Calculations on neutral Va_{Zn} (site 2 of 4) in Zn7Ga3 (#2) (supercell of 30 atoms, under zinc-rich conditions) with DFT (LDA) (remark: doubtful: it includes the strain energy of another functional's geometry) yield a ΔEf of 0.26 eV.
Calculations on MgCd2HgTe4 (#160) with DFT-PBEsol yield a bulk modulus B0 of 40 GPa.
Calculations on In5As2Sb3(010) surface (#8) (d_slab = 9.0 Å) with EV93 yield a conduction band minimum below the vacuum level of 3.40 eV.
With DFT-r2SCAN, we obtain for neutral Va_{As} (site 3 of 3) in In8PAs3Sb4 (#6) (supercell size: 32 atoms, reference: pure elements) a ΔEf of 2.65 eV.
With DFT (LDA), we obtain for Pd3Al (#127) a density of states N(E) averaged over approximately EF ± 0.4 eV of 0.622 states/eV per atom.
With DFT-PBEsol, we obtain for a neutral Ge-on-Mg antisite in Mg3NiIn3Ge2 (P31m) (27-atom cell) a density of states N(E) averaged over approximately EF ± 0.4 eV of 0.335 states/eV per atom.
With DFT-r2SCAN, we obtain for SrPdMnGe2 (#119) a unit-cell parameter a of 4.317 Å and a unit cell dimension c of 10.70 Å.
Calculations on the (11-20) surface of Ni2CuAl4 (R-3m) (6.1 Å film) with MACE-MPA-0 (machine-learned potential) yield a surface energy γ of 1.41 J m-2.